compound & space group & system & measured & method & remark & net spin moment [μB per atom] \\
\hline
PtReSe$_{2}$Te$_{2}$ & P$\bar{3}$m1 & - & - & rVV10 & - & 0.2 \\
Au$_{4}$V & C2/m & (100)-plane biaxial strain: +3% & unstrained Au4V (I4/m): saturation moment per atom = 0.2 μB (approximate, one of several experimental values) & DFT-PBEsol & - & 0.0 \\
Cu$_{4}$CoCaO$_{6}$ & Pmm2 & - & - & PBEsol+SOC & - & 0.2 \\
Pt$_{2}$MnSe$_{6}$ & C2/m & ferromagnetic configuration & - & r2SCAN+rVV10 & - & 0.3 \\
wurtzite MnTe & P63mc & +2% biaxial strain in the (10-10) plane & - & DFT-PBEsol & not the ground state & 2.5 \\
Fe$_{3}$Mn & P4/mmm & - & - & WC & - & 1.8 \\
CoRh$_{5}$ & P4/mmm & -2% uniaxial deformation along [001] & - & DFT-r2SCAN & - & 0.0 \\
Cd$_{5}$TiSc$_{4}$ & P4/mmm & +1% biaxial strain in (110), no Poisson relaxation & - & DFT-PBEsol & - & 0.1 \\
Sn$_{4}$V & I$\bar{4}$2m & - & - & DFT (LDA) & - & 0.0 \\
copper(II) tantalate (CuTa$_{2}$O$_{6}$) & Cmmm & - & - & DFT-HSE06 & - & 0.1 \\
Ir$_{3}$Mn & Pm$\bar{3}$m & - & - & DFT (LDA) & - & 0.5 \\
Ag$_{3}$Ni$_{4}$Co & Cmmm & - & - & DFT (LDA) & - & 0.4 \\
Mn$_{2}$Gd$_{2}$O$_{7}$ & C2/m & - & - & DFT-r2SCAN & - & 1.8 \\
Al$_{3}$Ir$_{2}$Mn & P4/mmm & (110)-plane biaxial strain: -3.6% & - & DFT-PBEsol & - & 0.2 \\
InAlCo$_{4}$Fe$_{2}$ & P4/nmm & - & - & DFT-PBEsol & - & 1.3 \\
lithium hexafluoromolybdate(IV) (Li$_{2}$MoF$_{6}$) & P312 & (0001)-plane biaxial strain: -0.5% & - & DFT-HSE06 & - & 0.2 \\